First-principles data

DFT (PBEsol) run on alpha-cristobalite SiO2 (101) surface carrying 4.9 × 10¹⁴ single silanols/cm², band of the antisymmetric deformation of CH3 bonded to Si (6 modes per cell) at the reacting site before the step O-SiMe3* + Si2Cl6 → O-Si(SiCl3)Cl2* + SiMe3Cl (earlier: SiMe3(NMe2) binds at O-H and loses NMe2 as HNMe2; SiCl3 = trichlorosilyl), 1.6 nm² per periodic cell (remark: such values missed their lab check in r2SCAN+rVV10) finished: intensity-weighted ⟨ν̃_harm⟩ = 1388 cm-1